DFT results

[r2SCAN+rVV10 with HSE06 band edges] Ga2Te5 (121)/Sr3P4 (110): valence offset (film less substrate) = -0.04 eV, conduction offset (film less substrate) = -0.04 eV
[DFT-HSE06] AlAs (110)/AgInS2 (110), coincidence cell 2 (remark: this method missed its lab check): valence offset (film less substrate) = 0.36 eV, conduction offset (film less substrate) = 0.88 eV
[r2SCAN+rVV10 with HSE06 band edges] CaCrO4 (100)/CuGaS2 (101): valence offset (film less substrate) = -2.79 eV, conduction offset (film less substrate) = -1.42 eV
[r2SCAN+rVV10 with HSE06 band edges] CaI2 (0001)/MgB7 (001): valence offset (film less substrate) = -2.07 eV, conduction offset (film less substrate) = 0.05 eV
[r2SCAN+rVV10 with HSE06 band edges] GeS (100)/rhombohedral MoS2 (0001): valence offset (film less substrate) = 0.52 eV, conduction offset (film less substrate) = 0.80 eV
[r2SCAN+rVV10 with HSE06 band edges] ZnSnO3 (11-20)/Ga2Se3 (010): valence offset (film less substrate) = -2.37 eV, conduction offset (film less substrate) = -1.28 eV
[DFT-HSE06] I-42d CuAlTe2(110) on I-42d CuInSe2(110): valence offset (film less substrate) = 0.34 eV
[r2SCAN+rVV10 with HSE06 band edges] Ca4P2O (101)/RuAl2 (001): valence offset (film less substrate) = -1.70 eV, conduction offset (film less substrate) = -0.26 eV
[r2SCAN+rVV10 with HSE06 band edges] Bi2S3 (100)/PrScO3 (100) (remark: 4f levels left out): valence offset (film less substrate) = 1.42 eV
[r2SCAN+rVV10 with HSE06 band edges] R-3 MgTiO3(10-14) on F-43m CdS(110): valence offset (film less substrate) = -1.98 eV, conduction offset (film less substrate) = 1.18 eV
[r2SCAN+rVV10 with HSE06 band edges] Si2N2O (110)/Ag2GeO3 (010): valence offset (film less substrate) = -0.78 eV, conduction offset (film less substrate) = 4.64 eV
[r2SCAN+rVV10] SiGe (110)/AlAs (110) (remark: not checked against measurements): valence offset (film less substrate) = 0.89 eV, conduction offset (film less substrate) = -0.10 eV